Q: What does MACE-MPA-0 (machine-learned potential) give for trigonal K2SrPbGe2O7 (P3)?
A: The volume is 19.1 Å³ per atom.

Task: estimate the DFT-r2SCAN result for a neutral C interstitial in MnAu5Cu (P4/mmm) (28-atom cell).
Answer: largest shift of a host atom 0.233 Å

Q: What does vdW-DF2 give for tetragonal La5Ag3 (P4/mmm)?
A: The calculated band gap is 0.00 eV.

Q: What does DFT (LDA) give for TaVW4Mo2 (P-4m2)?
A: The density of states within about 0.4 eV of the Fermi level is 0.468 states/eV per atom.

Task: estimate the DFT-PBEsol result for the (110) surface of tetragonal TaRu5Si4 (P4/mmm) (8.2 Å thin film).
Answer: density of states within about 0.2 eV of the Fermi level 0.474 states/eV per atom

Task: estimate the DFT-HSE06 result for YSc2Hf3N6 (C2/m).
Answer: calculated band gap 0.00 eV

Task: estimate the PET-OMAD-S (machine-learned potential) result for orthorhombic Hf3CuC (Cmcm).
Answer: bulk modulus 138 GPa

Q: What does DFT (LDA) give for a neutral Be vacancy in BeZnS2 (I-42d) (32-atom cell)?
A: The net spin moment of the cell is 0.000 μB and the largest spin moment on one atom is 0.000 μB.

Q: What does r2SCAN+D3(BJ)-ATM give for Li at the Cd position (LiCd) in tetragonal Cs3CdCl5 (I4/mcm) (site fraction 1/4)?
A: The net spin moment of the cell is 1 μB and the largest spin moment on one atom is 0.145 μB.

Q: What does DFT-r2SCAN give for the (010) surface of La3Mn2N5 (Immm) (3.7 Å film) (remark: not the ground state)?
A: The work function is 2.80 eV.

Q: What does HISS give for the (100) surface of orthorhombic CaPd2Sb (Pnma) (11.3 Å thin film)?
A: The calculated band gap is 0.00 eV.

Task: estimate the DFT-PBEsol result for Ca3Au4Zn2In2 (P-3m1).
Answer: density of states within about 0.4 eV of the Fermi level 0.471 states/eV per atom

Task: estimate the r2SCAN+rVV10 result for the (101) surface of Fe2PtPdNi2 (P4/mmm) (10.2 Å film).
Answer: density of states within about 0.2 eV of the Fermi level 0.780 states/eV per atom, spin polarisation near the Fermi level -56.72 % and largest spin moment on one atom 3.265 μB

Q: What does DFT-HSE06 give for the (100) surface of orthorhombic CuInS2 (Pnma) (12.8 Å thin film)?
A: The ionization potential is 6.46 eV.
When CuInS2 (I-42d) is measured, the ionisation energy is 5.05 eV.

Task: estimate the DFT (LDA) result for a neutral Zn vacancy (site 5 of 5) in Y2NiZn7 (P-4m2) (30-atom cell, from the pure elements) (remark: doubtful: it includes the strain energy of another functional's geometry).
Answer: defect formation energy 1.64 eV

Task: estimate the DFT-r2SCAN result for the (0001) surface of Pd2SnSe3 (P-3m1) (10.0 Å film).
Answer: work function 4.77 eV

Q: What does DFT-r2SCAN give for rhombohedral Ti2V3W (R-3m)?
A: The density of states within about 0.4 eV of the Fermi level is 1.673 states/eV per atom.

Q: What does vdW-DF-cx give for the (100) surface of orthorhombic perovskite YInO3 (11.6 Å thin film)?
A: The ionization potential is 5.97 eV.

Task: estimate the WC result for Zn at the Co position (ZnCo) in tetragonal Ba2CoAgN (P4/mmm) (site fraction 1/6).
Answer: density of states within about 0.4 eV of the Fermi level 0.543 states/eV per atom

Task: estimate the DFT-HSE06 result for the (110) surface of tetragonal HfMoSi4 (P4/mmm) (4.5 Å thin film).
Answer: calculated band gap 0.00 eV

Task: estimate the DFT (LDA) result for a (001) surface slab of Fe2PdNi6 (thickness: approx. 7 Å, indexing: ordered cell, substitution: Pt for outermost Ni).
Answer: net moment 1.06 μB per atom

Task: estimate the r2SCAN+SOC result for Ga at the Cu position (GaCu) (site 2 of 3) in η2-AlCu (with 10% gallium).
Answer: density of states within about 0.4 eV of the Fermi level 0.215 states/eV per atom

Q: What does r2SCAN+rVV10 give for a 2D form of monoclinic PbGeI4 (C2/m) (1 ML)?
A: The cleavage energy is 0.20 J/m².

Task: estimate the DFT (LDA) result for a (001) surface slab of Nb2Cu (t ≈ 9 Å, outermost Nb atoms replaced with Cr).
Answer: work function 4.13 eV

Q: What does RPA@r2SCAN give for orthorhombic KNaO (Cmmm)?
A: The energy of mixing from K2O and Na2O in the P42/mnm structure is 16.19 meV/atom.

Task: estimate the DFT-r2SCAN result for orthorhombic ordered ScTa0.5Nb0.5O4 (Immm).
Answer: mean electron mass 0.96 electron masses

Task: estimate the optB88-vdW result for cubic NbMo (Fd-3m).
Answer: calculated band gap 0.00 eV

Q: What does optB88-vdW give for the (010) surface of monoclinic ZrTe2 (C2/m) (3.9 Å thin film)?
A: The ionization potential is 5.11 eV.

Q: What does DFT-r2SCAN give for tetragonal Ag5Al2 (I4/mmm)?
A: The calculated band gap is 0.00 eV.

Q: What does DFT-r2SCAN give for the (110) surface of tetragonal RuNi2Cu2Al5 (P4/mmm) (6.3 Å thin film)?
A: The mean distance to the nearest neighbour is 2.489 Å, the distance between the film's outermost nuclei is 4.312 Å and the shortest distance between two atoms is 2.379 Å.

Q: What does DFT-r2SCAN give for Sc at the Sn position (ScSn) in fluorite-type PtSn2 (site fraction 1/16)?
A: The density of states within about 0.4 eV of the Fermi level is 0.324 states/eV per atom.

Task: estimate the DFT (LDA) result for a 2D form of orthorhombic SiP2 (Pnma) (3-layer stack).
Answer: electron affinity 4.61 eV